Q: What does PBEsol give for ZnRb4Sb2 (space group R-3m)?
A: The mean electron effective mass is 0.23 m_e.

Q: What does PBEsol give for PtSr2Se (space group R-3m)?
A: The mean electron effective mass is 0.22 m_e.

Q: What does r2SCAN give for VCu2LiS4 (space group P-42m) (remark: doubtful)?
A: The mean electron effective mass is 2.99 m_e.

Task: estimate the r2SCAN result for Rb2Cs2OBr2 (space group I4/mmm).
Answer: mean electron effective mass 0.40 m_e

Q: What does r2SCAN give for GaAl3Rb4Si2Ge2 (space group Imm2) (remark: doubtful)?
A: The mean electron effective mass is 0.26 m_e.

Q: What does rMGGAC give for CdB2GeO6 (space group R-3)?
A: The mean electron effective mass is 0.48 m_e.

Q: What does r2SCAN+rVV10+SOC give for Ga4PAs2Sb (space group I-4)?
A: The mean electron effective mass is 0.06 m_e.

Task: estimate the HSE06 result for ordered MnAs2.5P1.5 (space group P1).
Answer: mean electron effective mass 0.57 m_e

Task: estimate the PBEsol result for In4Rb2IClBr4 (space group Cmmm).
Answer: mean electron effective mass 0.34 m_e

Task: estimate the r2SCAN+rVV10 result for CrPbInF6 (space group P3).
Answer: mean electron effective mass 1.06 m_e

Q: What does r2SCAN+rVV10 give for SrOCl (space group C2/m)?
A: The mean electron effective mass is 1.22 m_e.

Task: estimate the PBEsol result for Au2RbCs3P2 (space group Pm).
Answer: mean electron effective mass 0.38 m_e

Task: estimate the mBEEF result for GaAg2BS4 (space group I-4).
Answer: mean electron effective mass 0.23 m_e

Q: What does r2SCAN+rVV10 give for Al2GaInSb3As (space group Cm)?
A: The mean electron effective mass is 0.13 m_e.

Task: estimate the mBJ result for Ga4As2BiP (space group I-4).
Answer: mean electron effective mass 0.06 m_e

Task: estimate the r2SCAN result for InAg5F8 (space group C2/m).
Answer: mean electron effective mass 0.49 m_e

Q: What does HSE06 give for In2CaS3O (space group Cm)?
A: The mean electron effective mass is 0.28 m_e.

Q: What does N12 give for Na2BaSrBi2 (space group P-4m2)?
A: The mean electron effective mass is 0.11 m_e.

Q: What does AM05 give for Sc4CaSrO8 (space group F-43m)?
A: The mean electron effective mass is 0.87 m_e.

Task: estimate the PBEsol result for SnAlCuS4 (space group I-4).
Answer: mean electron effective mass 0.22 m_e

Q: What does r2SCAN give for Pb6CdSe7 (space group I4/mmm) (remark: doubtful)?
A: The mean electron effective mass is 0.21 m_e.

Task: estimate the PBEsol result for Pb2MgSn3Se6 (space group C2/m) (remark: doubtful).
Answer: mean electron effective mass 0.15 m_e

Task: estimate the HSE06 result for Al7InN5As3 (space group Pm) (remark: doubtful: the gap is so narrow that the bands may be inverted).
Answer: mean electron effective mass 0.24 m_e

Task: estimate the r2SCAN result for Hg3TeS2 (space group C2).
Answer: mean electron effective mass 0.57 m_e